Computed values

La2YScBi4 [P2/m] | r2SCAN+rVV10 | N(EF) with SOC 0.16 per eV per atom
YIrGe [P-62m] | DFT-r2SCAN | N(EF) with SOC 0.28 per eV per atom
Ba4GeI3 [P2/c] | r2SCAN+rVV10 | N(EF) with SOC 0.35 per eV per atom
Ta5Fe [P4/mmm] | DFT-r2SCAN | N(EF) with SOC 0.88 per eV per atom | cohesive energy Ec including the spin-orbit interaction 7.04 eV/atom
Y3CoAl3Sn2 [P-62m] | DFT-r2SCAN | N(EF) with SOC 0.32 per eV per atom
MgPtAgIn [F-43m] | DFT-r2SCAN | N(EF) with SOC 0.28 per eV per atom
Ra4Nb3VO12 [Im-3m] | r2SCAN+U | N(EF) with SOC 0.17 per eV per atom
SmIr3B2 [P6/mmm] | DFT-r2SCAN | N(EF) with SOC 0.32 per eV per atom
Ca2Sn2AsP [P4mm] | r2SCAN+rVV10 | N(EF) with SOC 0.23 per eV per atom
Zr2AuAl [I4/mmm] | DFT-r2SCAN | N(EF) with SOC 0.87 per eV per atom
Sb3Te2S8 [C2/m] | r2SCAN+rVV10 | N(EF) with SOC 0.18 per eV per atom
Fe2Pu3N6 [I4/mmm] | DFT-r2SCAN | N(EF) with SOC 0.49 per eV per atom